the reaction N2H4* → 2 NH2* on Ir(111) precovered with 7.8 CO per nm², 1.03 nm² cell by rev-vdW-DF2 (remark: not checked against measurements; the layer rearranges into a higher form than its reference, and a lower one may exist) -> reaction energy with each species adsorbed separately -0.70 eV
Al2SiO5/GaN(0001) interface with a nearby oxygen vacancy, 3.3 Å into the amorphous Al2SiO5 from interface 2, the N face, (000-1), of GaN against Al2SiO5, at a site bonded to 1 Al + 1 Si, Fermi level at the VBM of GaN, against O2 molecules by HISS (remark: one site in one model; a nearby site is lower; a lower state of another sort isn't counted; not checked against measurements) -> defect formation energy in charge state +1 3.86 eV
reaction Ru(chd)(CO)3* → Ru(chd)(CO)2* + CO* on Al-terminated RuAl(100) precovered with 6.2 CH3 per nm², 1.61 nm² cell, chd: 1,3-cyclohexadiene by RPBE//rev-vdW-DF2 (remark: the reactant is unbound in this method, so this means little) -> energy barrier for the surface reaction from the adsorbed initial state 3.85 eV
3C-SiC (space group F-43m), C on Si's site next to interstitial H, 3C polytype, charge 0, spin 1/2, about C3v symmetry, nucleus: Si with 4 C at 1.87 to 1.95 Å, 3.06 Å from the atom with the most spin, mean of 6 alike by hybrid DFT (HSE06) (remark: the isotropic part lacks core polarization) -> isotropic HFCC of ²⁹Si -11.4 MHz, axial component b of the ²⁹Si hyperfine tensor (A∥ = a + 2b) -1.90 MHz
Si(100)-(2×1):H with one H bonded to each Si of every dimer, band of the C-C stretch of CH3 bonded to C (the 3rd highest in wavenumber of 3 such; 2 modes per cell) at the reacting site after the step Si-H* + Mo(NtBu)2(NMe2)2 → Si-Mo(NtBu)2(NMe2)* + HNMe2, cell area 1.2 nm² by rev-vdW-DF2 (remark: not checked against measurements; the product may have lower forms) -> out-of-plane IR intensity per cell 0.2 km/mol
reaction RuCl4* → RuCl3* + Cl* on Ru/Si-terminated CsCl-type RuSi(110) precovered with 6.2 Cl per nm², surface cell area 0.97 nm² by RPBE//rev-vdW-DF2 (remark: the saddle has no imaginary mode on a rigid slab; the surface itself rearranges; the layer rearranges into a higher form than its reference, and a lower one may exist; the search may have missed a lower arrangement of the layer; any barrier to entering the layer is left out; the top lies below the separated reactants or products) -> Ea,app (from the gas-phase reactant) 0.67 eV
As vacancy carrying 2 added F near the interface of an Al2O3 layer on As-terminated GaAs(001), depth 0.7 Å in the GaAs, upper As-terminated (001) face against Al2O3, interface 1 by hybrid DFT (HSE06) (remark: one site in one model; includes a wider rearrangement of the stack; the defect moves or rebonds away from this site; not checked against measurements) -> binding energy (positive if bound) relative to 2 separate atoms of interstitial F 8.9 Å into the GaAs (Fermi level at mid-gap of GaAs) 6.36 eV, binding energy (positive if bound) relative to 2 separate atoms of interstitial F 8.9 Å into the GaAs (Fermi level at the CBM of GaAs) 4.50 eV
aqueous cleavage of the Si-N bond of Si(NHSiH3)(NH2)2-NHSiH3 (a cluster model of silicon nitride) by the HO2⁻ anion with its O-O bond intact, 3 extra explicit H2O, [etchant] = 1 M, associative pathway by ωB97M-V/SMD//B3LYP-D4 (remark: this method missed its lab check; in ωB97M-V/SMD it lies below a neighboring minimum, so is no barrier from that side) -> relative Gibbs energy of TS1 (Si-O formation, 25 °C, separated reactants taken as zero) 38.9 kJ mol⁻¹
gas-phase reaction BCl3 + HBr → BBrCl2 + HCl by ωB97M-V//ωB97X-D3(BJ) (remark: this method missed its lab check on activation energies) -> 298 K activation enthalpy for the singlet channel measured from the separated-reactant asymptote 96.3 kJ mol⁻¹
amorphous oxide with a metal composition of In:Ga:Zn = 1:2:1, O atom (of a hydroxyl; neighbours Ga at 1.88 Å (which has 4 O), In at 2.21 Å (6 O); H at 1.000 Å; 1.0 Å from the defect) at interstitial H (charge +1; as a hydroxyl; nearest metals Ga at 2.3 Å, In at 2.6 Å, Ga at 2.8 Å, Ga at 2.8 Å and Ga at 2.9 Å) by DFT (r2SCAN) (remark: not checked against measurements; a learned potential made the glass; without the cell's charged background, about 0.2 eV higher per unit of positive charge; with the core hole its sign may differ) -> initial-state oxygen 1s core-electron binding energy minus its mean value in the film without defects 1.04 eV, initial-state chemical shift of the O 1s XPS binding energy from the same atom's defect-free value 1.47 eV
Si3N4 on Si(111), N atom (bonded to 1 H at 1.01 Å and 2 Si at 1.67 to 1.72 Å; 5.7 Å from the defect's centre; 1.5 Å into the amorphous Si3N4 from the interface) at an N vacancy (charge 0; spin moment 1 μB; 1.2 Å into the amorphous Si3N4 from the interface) in a stack by PBEsol ΔSCF on HSE06 geometries (remark: atoms' shifts narrowly missed their lab check; one small model of the interface) -> N 1s chemical shift due to initial-state effects, relative to the same atom in the defect-free system -0.04 eV, final-state component of the N 1s CLS vs. the same atom in the defect-free cell -0.02 eV
(2×2) phase of fcc-site O on Pt(111) at 1/4 ML coverage, C atom (in C9H15Pt; bonded to 3 H and Pt; 4.4 Å above the adsorbate-free surface's top heavy atom; one of 2 alike) of the adsorbed product of the step Pt(MeCp)Me3 → C9H15Pt* + H* (Pt(MeCp)Me3 dissociates at a C-H bond of the ring's methyl), areal coverage of 0.94 per square nanometer by r2SCAN on r2SCAN+rVV10 geometries (remark: the program warned about the relaxation's electronic state; the product may have lower forms; a charge-transfer final state, so the main line may lie higher) -> QTAIM charge of C in the presence of the core hole, including the hole's charge -1.05 e, number of electrons gained by the adsorbate on core-hole formation from Bader analysis, which overestimates the charge transfer 0.72
monoclinic HfO2 (-111) surface after fluorination (18.3 × 10¹⁴ F atoms/cm²), surface Hf atom (bonded to 4 F and 4 O; 2.2 Å below the adsorbate-free surface's top heavy atom) beside intact adsorbed W(CO)6, areal coverage of 0.76 per square nanometer by r2SCAN ΔSCF on r2SCAN+rVV10 geometries (remark: its lab check passed, but had no case like this; the surface is metastable, as it has a lower form; a bond of the surface opens; less sure, as electrons probably drifted into a level that the hole pulls down; less sure for a transition metal in a compound) -> Hf 4f7/2 CLS relative to the substrate component 0.98 eV, final-state component of the Hf 4f7/2 CLS (referenced to the substrate line) 0.33 eV
SnO2 (P42/mnm) with a substitutional vanadium concentration of 1.1×10²¹ cm⁻³ (4.17% of the tin positions), neutral dopants in a periodic supercell, undoped r2SCAN lattice parameters, without SOC by LAK on r2SCAN geometries (remark: not checked against measurements; other states lie between the host-like edges) -> calculated ΔEg on doping (host-like band edges) 0.073 eV
a bilayer of ZrSSe (Se-Zr-S from the bottom) on SnS2 in AbC BaC stacking, sites lettered from the bottom, anions in capitals, strained to a common lattice by rev-vdW-DF2 (remark: not checked against measurements; sensitive to the choice of valence shells) -> energy difference relative to the AbC AcB stacking configuration -10.59 meV per unit cell, vertical distance between the nearest atomic planes of adjacent layers 2.966 Å
non-crystalline Ga-Zn oxide of metal composition Ga:Zn = 1:5, Ga atom (bonded to 5 O at 1.89 to 2.11 Å), pristine structure from quench run 6 by r2SCAN with semicore states (remark: such values missed their lab check; a learned potential made the glass; the sign means little, as η is near 1) -> C_Q (e²qQ/h) of ⁷¹Ga -25.5 MHz
Sn-doped Ru(10-11) (one substitutional Sn in the topmost layer) by RPBE on rescaled rev-vdW-DF2 geometries (remark: the same calculation in rev-vdW-DF2 missed its lab check on pure metals) -> substitution energy referenced to solid α-Sn and solid Ru -1.68 eV, impurity segregation energy, E(this site) − E(same site type 4.4 Å deep) -2.48 eV
tetragonal GeO2, nickel at the germanium position, charge -2, spin 1, about D2h symmetry, nucleus: Ge with 6 O at 1.81 to 1.96 Å, 3.39 Å from the atom with the most spin, mean of 4 alike by r2SCAN on HSE06 geometries (remark: the isotropic part lacks core polarization) -> isotropic hyperfine coupling A_iso of the ⁷³Ge nucleus -1.38 MHz, ⁷³Ge axial hyperfine parameter b (defined by A∥ = a + 2b) -0.09 MHz
Co(CO)3(NO)_ad → Co(CO)3_ad + NO_ad on Cl-precovered CoSi2(111) (Si-term., 8.1 Cl_ad/nm²), surface cell area 1.12 nm² by harmonic transition-state theory on rev-vdW-DF2 (remark: this method missed its lab check on clean surfaces' barriers; the surface itself rearranges; only an estimate, as no saddle converged; may be too fast, as any rise to the separated fragments isn't counted) -> decadic logarithm of the forward rate coefficient in s⁻¹ at 200 °C -12.7, decadic logarithm of the forward rate coefficient in s⁻¹ at 300 °C -8.1, decadic logarithm of the forward rate coefficient in s⁻¹ at 400 °C -4.9, log10 of the reactive sticking coefficient at 300 °C, neglecting site blocking by the layer -22.7
cubic Au (space group Fm-3m, cubic), one fluorine atom captured by a single vacancy, F coordinated by 12 Au by DFT (r2SCAN) (remark: it has a very soft mode at the vacancy, so its vibrations are rough) -> energy quantum of the softest of the three localised fluorine vibrations with the host held fixed 7 meV, F LVM energy (middle of 3 modes, fixed host) 7 meV, highest F vibrational frequency ħω in the rigid-lattice approximation 7 meV
c-BP, carbon interstitial, defect conc. 1E20/cm³, charge 0 by r2SCAN + T-matrix and Boltzmann transport (remark: this method missed its lab check) -> lattice thermal conductivity reduction at 300 K 71 %, excess thermal resistivity at 300 K 5.2 m K/kW
zinc-blende ZnS (space group F-43m), Ag on Zn's site, in the growth that favours it most, with chemical potentials relative to the elements of -0.17 eV for Ag and -1.93 eV for Zn by r2SCAN with HSE06 band edges + a polaron self-interaction correction (remark: not checked against measurements) -> E_f(q = 0, EF = E_VBM) 0.94 eV
layered hexagonal (held flat) AlN with Sr on 4.17% of the cation sites and Ti on 4.17% of the cation sites, stress-free, one quasi-random Al44Sr2Ti2N48 cell by HSE06 on r2SCAN+rVV10 geometries (remark: not checked against measurements) -> energy relative to the wurtzite phase 234.2 meV per formula unit
melt-quenched amorphous InGaZnO4 (quench rate 3 K/ps), In atom (neighbours O at 2.03, 2.10, 2.10, 2.29 and 2.36 Å; nearest metal Zn at 3.08 Å; 2.25 Å from the defect) at an O vacancy (charge +2; the missing O was bonded to 1 In and 1 Ga; nearest metals In at 2.3 Å, Zn at 2.9 Å, Ga at 3.1 Å, In at 3.2 Å and In at 3.3 Å) by DFT (r2SCAN) (remark: not checked against measurements; a learned potential made the glass; includes a lasting rearrangement of the glass; without the cell's charged background, about 0.2 eV higher per unit of positive charge; with the core hole its sign may differ) -> initial-state indium 1s core-electron binding energy minus its mean value in the film without defects 0.77 eV, initial-state chemical shift of the In 1s XPS binding energy from the same atom's defect-free value 0.93 eV